{"formula": "wurtzite Zn0.67Mg0.33O with Ca on 16.7% of the cation sites", "case": "stress-free, one quasi-random Zn24Mg16Ca8O48 cell", "xc": "DFT-LDA", "remark": "not checked against measurements", "√(C33^D/ρ) [km s⁻¹]": 6.44}
{"formula": "w-Zn0.67Mg0.33O with 2.08% Si and 2.08% compensating vacancies on the cation sublattice", "case": "fully relaxed, single Zn30Mg16SiO48 SQS", "xc": "r2SCAN meta-GGA", "remark": "not checked against measurements", "√(C33^D/ρ) [km s⁻¹]": 6.70}